First-principles data

We ran PET-OMat-S (machine-learned potential) on ordered In<sub>0.5</sub>Ga<sub>0.5</sub>N in R3m and found that its V/N is 13.9 A^3/atom.
We ran DFT-PBEsol on Ge<sub>5</sub>Si<sub>7</sub> in P3m1 (+2% uniaxial strain parallel to [1-100]) and found that its energy relative to the unstrained structure is 3.793 meV atom⁻¹ and its uniaxial normal stress (compression negative) is 2.797 GPa.
We ran DFT-PBE on MgCrZn<sub>4</sub> in P6<sub>3</sub>mc and found that its maximum local spin moment is 3.530 μB.
When IrNi<sub>5</sub>Cu<sub>2</sub>Al<sub>8</sub> in Cmmm (-1% equibiaxial strain in (001)) is calculated with DFT-PBEsol, the length of lattice vector a is 5.769 Å, the lattice parameter b is 8.131 Å, the lattice constant c is 8.257 Å, the crystallographic density D<sub>x</sub> is 7.105 g/cc, the average distance from each atom to its closest neighbor is 2.483 Å and the minimum distance from Cu to its nearest neighbors is 2.492 Å.
When WSSe in P-3m1 (+1% uniaxial strain parallel to [11-20]) is calculated with DFT (LDA), the reciprocal of the direction-averaged inverse hole effective mass is 0.736 m_0.
When a sheet of AgBiCl4 is calculated with DFT-PBEsol, the ionization potential is 6.22 eV.
When TaNiAl<sub>2</sub> in I4/mmm is calculated with DFT-PBE, the length of lattice vector a is 3.888 Å, the lattice constant c is 7.869 Å, the crystallographic density D<sub>x</sub> is 8.195 g/cc and the average distance from each atom to its closest neighbor is 2.749 Å.
When CuAgAl in Pmmm is calculated with DFT-PBEsol, the calculated VBM–CBM gap is 0.00 eV.
We ran DFT-PBEsol on ordered Cd<sub>0.5</sub>Zn<sub>0.5</sub>Al<sub>2</sub>O<sub>4</sub> in F-43m and found that its Voigt-Reuss-Hill Poisson ratio ν<sub>VRH</sub> is 0.315, its polycrystalline P-wave velocity is 7.882 km/s, its transverse elastic wave velocity in the polycrystal is 4.095 km/s and its Debye temperature (elastic) is 632.3 K.
When PdIn<sub>2</sub> in R3m is calculated with vdW-DF-cx (remark: doubtful: it includes the strain energy of another functional's geometry), the ΔH<sub>f</sub> is -0.21 eV/atom.
When SbNbC<sub>2</sub> in P6<sub>3</sub>mc is calculated with DFT-r2SCAN, the crystallographic density D<sub>x</sub> is 5.076 g/cc, the average distance from each atom to its closest neighbor is 2.103 Å, the length of lattice vector a is 3.394 Å, the lattice constant c is 15.65 Å and the average of the 4 shortest interatomic distances from the Nb site is 2.052 Å.
When ScVMnCo in P4mm is calculated with DFT (LDA), the calculated VBM–CBM gap is 0.00 eV.
When HfSi in Pnma (same cell size and shape as IrSi) is calculated with DFT-PBE, the average distance from each atom to its closest neighbor is 2.432 Å and the average of the 6 shortest interatomic distances from the Hf site is 2.565 Å.
When CrTiS<sub>4</sub> in Cmmm is calculated with DFT-PBE, the crystallographic density D<sub>x</sub> is 3.390 g/cc, the average distance from each atom to its closest neighbor is 2.343 Å, the length of lattice vector a is 8.040 Å, the lattice parameter b is 8.085 Å, the lattice constant c is 3.437 Å and the average of the 6 shortest interatomic distances from the Ti site is 2.411 Å.
When YRh3C in Pm-3m (+3% uniaxial strain along [111], other dimensions held) is calculated with DFT (LDA), the softest optical mode frequency at q = 0 (negative if unstable) is 90.88 cm^-1.
When NbMo<sub>2</sub> in P-3m1 (+3.6% (0001) biaxial strain, out-of-plane dimension fixed) is calculated with PBEsol+SOC, the density of states within about 0.2 eV of the Fermi energy is 0.584 states/eV per atom and the mean carrier speed at the Fermi energy is 6.765 10⁵ m/s.